Formula, Space group, Theory, Result
rhombohedral Ba1 Ca2 Pd9, R-3m, r²SCAN, shortest Pd–Pd bond length 2.67 Å; dNN(Ca–Pd) 3.10 Å; dNN(Ba–Pd) 3.14 Å
tetragonal Ga2 Pt1 Ru1, P4/mmm, r²SCAN, dNN(Ru–Ga) 2.59 Å; dNN(Pt–Ga) 2.68 Å
NaTi2O2(AsO4), C2/c, r²SCAN, dNN(Ti–O) 1.76 Å; dNN(As–O) 1.79 Å; dNN(Na–O) 2.31 Å
trigonal As1 Co1 Ni1 O6, P-31c, r2SCAN+U, dNN(As–O) 1.82 Å; dNN(Co–O) 1.85 Å; dNN(Ni–O) 2.04 Å
monoclinic Li2 Na1 Pa1 S4, P2/m, r²SCAN, dNN(Pa–S) 2.55 Å; dNN(Li–S) 2.56 Å; dNN(Na–S) 2.75 Å
tetragonal Cu11 Sr1, I4₁/amd, r²SCAN, shortest Cu–Cu bond length 2.43 Å; dNN(Sr–Cu) 3.17 Å
orthorhombic Ni2 Rh1 Se4, Imma, r²SCAN, dNN(Ni–Se) 2.30 Å; dNN(Rh–Se) 2.47 Å
monoclinic Ca8 Pt1 Zn2, C2/m, r²SCAN, dNN(Ca–Pt) 2.98 Å; dNN(Ca–Zn) 3.08 Å
NbVIrPt, Pmmm, r²SCAN, dNN(Nb–Ir) 2.75 Å; dNN(V–Pt) 2.75 Å
C18H18GeSn, P-1, r2SCAN+rVV10, dNN(C–H) 1.08 Å; shortest C–C bond length 1.39 Å; dNN(Ge–H) 1.52 Å; dNN(Sn–C) 2.14 Å
EuAu2GeSi, I4mm, r²SCAN, dNN(Ge–Si) 2.39 Å; dNN(Au–Si) 2.53 Å; dNN(Eu–Ge) 3.31 Å
tetragonal N2 Pd1 Pu2, I4/mmm, r²SCAN, dNN(Pd–N) 2.10 Å; dNN(Pu–N) 2.31 Å
orthorhombic Ag3 Al5 Ca2, Ibam, r²SCAN, dNN(Ag–Al) 2.56 Å; dNN(Ca–Ag) 3.25 Å
monoclinic Bi2 Ni1 O6 Sc1, Pc, r2SCAN+U, dNN(Ni–O) 2.07 Å; dNN(Sc–O) 2.09 Å; dNN(Bi–O) 2.17 Å
monoclinic Ag1 Cu2 Ga8, C2/m, r²SCAN, dNN(Cu–Ga) 2.43 Å; dNN(Cu–Ag) 2.61 Å
tetragonal Ga1 Ni15 Sb4, P4/mmm, r²SCAN, dNN(Ni–Ga) 2.50 Å; shortest Ni–Ni bond length 2.50 Å; dNN(Ni–Sb) 2.58 Å
CrRuZn, I4mm, r²SCAN, dNN(Cr–Ru) 2.55 Å; dNN(Ru–Zn) 2.61 Å
trigonal Cu1 Ge2 Ni3 Sr2, P3m1, r²SCAN, dNN(Ni–Ge) 2.38 Å; dNN(Cu–Ge) 2.44 Å; dNN(Sr–Ni) 2.91 Å
hexagonal Au1 C2 Nb4 Sb1, P-6m2, r²SCAN, dNN(Nb–C) 2.19 Å; dNN(Nb–Au) 2.89 Å; dNN(Nb–Sb) 2.89 Å
tetragonal As2 Zn1, I4₁22, r²SCAN, shortest As–As bond length 2.43 Å; dNN(Zn–As) 2.55 Å
orthorhombic Al2 Mn1 Sc8, Immm, r²SCAN, dNN(Sc–Mn) 2.62 Å; dNN(Sc–Al) 3.03 Å; shortest Sc–Sc bond length 3.03 Å
orthorhombic Ag14 Pd1 Pt1, Amm2, r²SCAN, dNN(Pd–Ag) 2.85 Å; dNN(Pt–Ag) 2.85 Å; shortest Ag–Ag bond length 2.86 Å
La2BiO5, P21/c, r²SCAN, dNN(Bi–O) 2.09 Å; dNN(La–O) 2.35 Å
trigonal Cs3 La1 Nb2 O8, P-3m1, r²SCAN, dNN(Nb–O) 1.79 Å; dNN(La–O) 2.43 Å; dNN(Cs–O) 2.83 Å
rhombohedral Bi3 S4, R-3m, r2SCAN+rVV10, dNN(Bi–S) 2.73 Å
orthorhombic Br6 Cs3 Hg1, Cmc2₁, r2SCAN+rVV10, dNN(Hg–Br) 2.57 Å; shortest Br–Br bond length 2.89 Å; dNN(Cs–Hg) 3.49 Å; dNN(Cs–Br) 3.61 Å
monoclinic Al1 Cr1 Fe1 O4, C2/c, r2SCAN+U, dNN(Al–O) 1.90 Å; dNN(Cr–O) 1.99 Å; dNN(Fe–O) 1.99 Å
orthorhombic Ca2 In2 Y1, Pnma, r²SCAN, dNN(Ca–In) 3.20 Å; dNN(Y–In) 3.23 Å
CsLiHgBr4, P21/m, r2SCAN+rVV10, dNN(Li–Br) 2.47 Å; dNN(Hg–Br) 2.53 Å; dNN(Cs–Br) 3.53 Å
Zn3V2O8, C2/c, r²SCAN, dNN(V–O) 1.66 Å; dNN(Zn–O) 1.93 Å
cubic Ir1 Ni1 Sn1 Zr1, F-43m, r²SCAN, dNN(Ni–Sn) 2.78 Å; dNN(Zr–Ir) 2.78 Å; dNN(Zr–Ni) 2.78 Å
Ba3InTe2O9, P-3m1, r²SCAN, dNN(Te–O) 2.03 Å; dNN(In–O) 2.17 Å; dNN(Ba–O) 2.98 Å